Computed values

Calculations on Rh3Co7Ru2 in P321 with SevenNet-0 (machine-learned potential) yield a shear modulus (Hill average) of 49.76 GPa, a Young's modulus (Hill average) of 139.6 GPa, a highest zone-centre vibration of the computed cell of 253.4 cm⁻¹, an energy of mixing from RhCo3 and RhRu3 in the P-6m2 structure of 58.05 meV/atom, a Poisson's ratio (Hill average) of 0.403 and a longitudinal speed of sound in a polycrystal of 5.432 km/s. Calculations on tetragonal LuAsS4 in I41/amd, tetragonal with SevenNet-0 (machine-learned potential) yield a shear modulus (Hill average) of 15.76 GPa, a Young's modulus (Hill average) of 41.95 GPa, an elastic constant C11 of 53.00 GPa, an elastic constant C12 of 15.88 GPa, an elastic constant C13 of 39.39 GPa and an elastic constant C33 of 140.8 GPa. With PBEsol, we obtain for L12 Cu3Pt a shear modulus (Hill average) of 62.11 GPa, a Young's modulus (Hill average) of 168.6 GPa, an energy of mixing from Cu and Pt in the Fm-3m structure of -130.6 meV/atom, a Poisson's ratio (Hill average) of 0.357, a longitudinal speed of sound in a polycrystal of 4.645 km/s and a transverse speed of sound in a polycrystal of 2.189 km/s. Experimentally, CsBr (CsCl type, Pm-3m) has a Poisson's ratio of 0.262 (single crystal, 298 K, Hill average of single-crystal constants, ultrasonic pulse). Experimentally, CsBr (Pm-3m) has a Young's modulus of 22.2 GPa (polycrystal, 300 K, Hill average computed from single-crystal elastic constants). Experimentally, CsBr (cubic, Pm-3m) has a shear modulus of 8.8 GPa (polycrystal, 293 K). Calculations on NaCl-type CsBr with PBE+D4 yield a shear modulus (Hill average) of 5.31 GPa, a Young's modulus (Hill average) of 13.82 GPa, an elastic constant C11 of 28.06 GPa, an elastic constant C12 of 3.33 GPa, an elastic constant C44 of 2.77 GPa and a Poisson's ratio (Hill average) of 0.301.